First-principles data

Formula  System  Method  Remark  Result
the reaction SiH2I2* → SiH2I* + I* on Si-terminated tetragonal MoSi2(112) precovered with 4.0 N(CH3)2 per nm²  1.24 nm² cell  r2SCAN+rVV10//rev-vdW-DF2  not checked against measurements  surface reaction energy ΔE, each adsorbate in its own cell -0.88 eV
surface reaction Si2Cl6* → SiCl2SiCl3* + Cl* over IrSi(011), Si-terminated, axes b < a < c, with a preadsorbed P density of 10.2 per nm²  in-plane cell area 1.57 nm²  r2SCAN+rVV10//rev-vdW-DF2  not checked against measurements; the surface itself rearranges; the layer rearranges into a higher form than its reference, and a lower one may exist; an adsorbed state may be short-lived  surface reaction energy ΔE, each adsorbate in its own cell 0.31 eV
formation of CH3CH(CH3)CH3* and RuF4* from Ru(CH3CH(CH2)CH3)F4* and H* on the Al/Ru-terminated (110) facet of RuAl  -  rev-vdW-DF2  this method puts whole depositions too far uphill  surface reaction energy ΔE, each adsorbate in its own cell -0.39 eV
reaction Al(dmap)(CH3)* → Al(dmap)* + CH3* on Al/Cu-terminated η2-CuAl(001) (axes b < c < a)  dmap: 1-dimethylamino-2-propoxide  optB88-vdW//rev-vdW-DF2  this method puts whole depositions too far uphill  surface reaction energy ΔE, each adsorbate in its own cell -0.04 eV
AlBrI* → AlBr* + I* over the clean Al-terminated D023-ZrAl3(110) surface  -  r2SCAN+rVV10//rev-vdW-DF2  this method puts whole depositions too far uphill  surface reaction energy ΔE, each adsorbate in its own cell -0.02 eV
amorphous SiO2 with an areal OH density of 4.1 groups/nm²  reaction O-H* + O-Fe(C5H5)* → (O)2Fe* + CpH (later ligand exchange; following O-H* + FeCp2 → O-Fe(C5H5)* + CpH; the grafted Fe is bonded to one O and one OH of the surface), A = 1.45 nm² per surface cell  rev-vdW-DF2//r2SCAN+rVV10  not checked against measurements; may be largely strain; one patch of a glass that a learned potential made  ΔE_rxn (separated products) 1.63 eV
H-passivated Ge(001)-(2×1)  reaction SiH3(g) + H* → SiH4(g) (abstraction by a radical) at a surface Ge atom, A = 2.56 nm² per surface cell  HSE06-D3(BJ)//r2SCAN+rVV10  not checked against measurements  energy of the separated products relative to the separated reactants -0.85 eV; E(adsorbed products) − E(separated reactants), before desorption -1.20 eV; energy of desorption of the gaseous product 0.34 eV
conversion of the ring species cyclo[CH(O)CH2CH2CHCHCH2CH2CH]* to cyclo[CCH(O)CH2CH2CHCHCH2CH2]* with release of H* onto Ir(100)  -  RPBE//rev-vdW-DF2  not checked against measurements  surface reaction energy ΔE, each adsorbate in its own cell -0.83 eV
reaction SiCH3* + H* → CH4* + Si* on Sc/Si-terminated ScSi(010) (axes c < a < b)  -  r2SCAN+rVV10//rev-vdW-DF2  not checked against measurements  surface reaction energy ΔE, each adsorbate in its own cell -0.41 eV
the reaction HCOOH* → HCO* + OH* on Rh(111) precovered with 2.5 Me-amd per nm²  1.57 nm² cell, Me-amd: N,N'-dimethylacetamidinate  r2SCAN+rVV10//rev-vdW-DF2  not checked against measurements; the slab's lower magnetic state isn't used  surface reaction energy ΔE, each adsorbate in its own cell -0.31 eV
the reaction MoH2(cyclo[CCHCHCHCH])(Cp)* → MoH2(Cp)* + cyclo[CCHCHCHCH]* on Si-terminated Mo5Si3(110)  -  rev-vdW-DF2  this method puts whole depositions too far uphill  surface reaction energy ΔE, each adsorbate in its own cell -0.87 eV
the reaction Si(CH3)3* → Si(CH3)2* + CH3* on Al/Cu-terminated θ-CuAl2(101)  -  r2SCAN+rVV10//rev-vdW-DF2  not checked against measurements  surface reaction energy ΔE, each adsorbate in its own cell 0.13 eV
hydroxylated monoclinic HfO2(-111), with 2.3 terminal OH, 2.3 bridging OH and 2.3 H2O per nm²  reaction O-H* + AlMe3 → O-AlMe2* + CH4 (first ligand exchange), 1.31 nm² cell  rev-vdW-DF2//r2SCAN+rVV10  not checked against measurements  energy of the separated products relative to the separated reactants -2.79 eV; ΔE_rxn from the separated reactants to the separated products, at the most favourable site found -2.96 eV; E(adsorbed products) − E(separated reactants), before desorption -3.02 eV; energy of desorption of the gaseous product 0.23 eV
reaction Hf(NH2)Cp2* + H* → Hf(NH2)(Cp)* + CpH* on Hf/N-terminated HfN(100)  -  optB88-vdW//rev-vdW-DF2  this method puts whole depositions too far uphill  surface reaction energy ΔE, each adsorbate in its own cell 0.13 eV
fluorinated monoclinic ZrO2(001), with 7.5 bridging F per nm²  etch step HBr(g) → Br (on 1 Zr) + H (on 1 O) (HBr splitting its H-Br bond, starting over Zr and O), 1.07 nm² cell  rev-vdW-DF2//r2SCAN+rVV10  not checked against measurements  ΔE_rxn from isolated reactants to product -1.12 eV
reaction AlH(CH3)2* → AlH(CH3)* + CH3* on Al-terminated γ-TiAl(110) precovered with 3.7 CH3CH(CH3)O per nm²  in-plane cell area 1.37 nm²  r2SCAN+rVV10//rev-vdW-DF2  this method puts whole depositions too far uphill; an adsorbed state may be short-lived; the layer rearranges into a higher form than its reference, and a lower one may exist; the search may have missed a lower arrangement of the layer; the slab's lower magnetic state isn't used  surface reaction energy ΔE, each adsorbate in its own cell -0.67 eV
Re(0001) with 3.8 Cl per nm² on its terrace  etch step *ReCl2 + *Cl → ReCl3(g) (the Re is an adatom, and takes Cl from the terrace), 1.05 nm² cell  rev-vdW-DF2//r2SCAN+rVV10  not checked against measurements  reaction energy with the adsorbed products as the final state 0.78 eV
the reaction N2O* → NO* + N* on Mo(110) precovered with 2.7 CH2CHCH2 per nm²  1.12 nm² cell  RPBE//rev-vdW-DF2  not checked against measurements; an adsorbed state may be short-lived; it may split as it lands  surface reaction energy ΔE, each adsorbate in its own cell -1.79 eV
H-passivated Ge(001)-(2×1)  reaction GeH4(g) + H* → GeH3* + H2(g) (exchange with a surface group; the molecule's Ge atom gives one of its own H atoms to the leaving group, and takes the surface's) at a surface Sn atom next to Ge, A = 2.56 nm² per surface cell  ωB97M-V//r2SCAN+rVV10 with a CCSD(T) cluster correction  not checked against measurements; the path's product lies well above the lowest  energy of the separated products relative to the separated reactants 0.73 eV; E(adsorbed products) − E(separated reactants), before desorption 0.65 eV; energy of desorption of the gaseous product 0.08 eV
Co(0001) with 1.2 F per nm² on its terrace  etch step *CoF + *F → CoF2(g) (the Co is an adatom, and takes F from the terrace), 0.84 nm² cell  rev-vdW-DF2//r2SCAN+rVV10  not checked against measurements; the initial surface has a lower form; the open-shell product is less sure  reaction energy including product desorption 2.57 eV
the reaction SiClF* → SiF* + Cl* on Si-terminated ZrSi2(021) (axes c < a < b)  -  rev-vdW-DF2  not checked against measurements  surface reaction energy ΔE, each adsorbate in its own cell -0.76 eV
dissociation of adsorbed (CH3)3CNH2 into adsorbed CH3C(CH2)(CH3)NH2 and H on Pt(111)  -  rev-vdW-DF2  not checked against measurements  surface reaction energy ΔE, each adsorbate in its own cell -0.07 eV
the reaction cyclo[C(CHCH3)CHCHCHCH]* → cyclo[C(CCH3)CHCHCHCH]* + H* on Co/Si-terminated CoSi2(110)  -  optB88-vdW//rev-vdW-DF2  not checked against measurements; the surface itself rearranges  surface reaction energy ΔE, each adsorbate in its own cell 0.06 eV
OH-functionalized Si(100)-(2×1) with one OH/H pair on each dimer, identically oriented throughout the row  reaction O-H* + Zr(NMe2)4 → O-Zr(NMe2)3* + HNMe2 (first ligand exchange), in-plane supercell area of 1.18 nm²  RPBE//r2SCAN+rVV10  not checked against measurements; other bonds change too  reaction energy with reactants and products at infinite separation -0.83 eV; energy of reaction with all products still adsorbed, relative to the isolated reactants -0.96 eV; volatile by-product desorption energy 0.13 eV
hydroxylated anatase TiO2(001), with 4.7 terminal OH per nm²  reaction O-H* + Ta(NMe2)5 → O-Ta(NMe2)4* + HNMe2 (first ligand exchange), 1.28 nm² cell  HSE06-D3(BJ)//r2SCAN+rVV10  not checked against measurements  energy of the separated products relative to the separated reactants -1.26 eV; ΔE_rxn from the separated reactants to the separated products, at the most favourable site found -1.77 eV; E(adsorbed products) − E(separated reactants), before desorption -1.98 eV; energy of desorption of the gaseous product 0.72 eV
clean (110) surface of Ta  reaction Ti(NMe2)3* → Ti(NMe2)2* + NMe2* (further dissociation; following Ti(NMe2)4 → Ti(NMe2)3* + NMe2*; the grafted Ti is bonded to three Ta of the surface), A = 1.23 nm² per surface cell  r2SCAN+rVV10  not checked against measurements; the starting surface has a lower form  reaction energy to the product at the most stable site found 0.04 eV
cleavage of hydrogen from surface-bound CH3N(CH2)CH2CH2N, with CH2N(CH2)CH2CH2N and H both staying adsorbed, on Ni2Al3(10-11) terminated by aluminum  -  optB88-vdW//rev-vdW-DF2  not checked against measurements  surface reaction energy ΔE, each adsorbate in its own cell -0.23 eV
the reaction cyclo[CH(SiCl)CHCHCHCH]* → (Cp)* + SiCl* on Si/Ti-terminated Ti5Si3(0001)  -  optB88-vdW//rev-vdW-DF2  not checked against measurements; the program warned about an electronic state  surface reaction energy ΔE, each adsorbate in its own cell -1.07 eV
the reaction Mo(NH3)(CO)6* → Mo(NH3)(CO)5* + CO* on Mo/N-terminated β-Mo2N(001)  -  optB88-vdW//rev-vdW-DF2  this method puts whole depositions too far uphill  surface reaction energy ΔE, each adsorbate in its own cell -2.57 eV
Ti(CH3)Cl3(a) → Ti(CH3)Cl2(a) + Cl(a) on TiN(100)-N/Ti  -  r2SCAN+rVV10//rev-vdW-DF2  this method puts whole depositions too far uphill  surface reaction energy ΔE, each adsorbate in its own cell 0.93 eV
ligand-loss step Al(dmap)I2* → AlI2* + dmap* on the Al-terminated (100) facet of NiAl  dmap: 1-dimethylamino-2-propoxide  RPBE//rev-vdW-DF2  this method puts whole depositions too far uphill; an adsorbate has partly split  surface reaction energy ΔE, each adsorbate in its own cell 0.04 eV
a-SiC:H (42 at.% H, Si40C44H60)  reaction Si-Si + CH3OH → Si-OCH3 + H-Si of one molecule with one Si-Si bond, minimum over the sampled bonds of this type  PBE0-D3(BJ) on r2SCAN+rVV10 geometries  the same calculation in r2SCAN+rVV10 missed its lab check on reaction energies; the glass is a bond-switching model  reaction energy ΔE referenced to the isolated molecule and the bare glass, negative if favorable -0.43 eV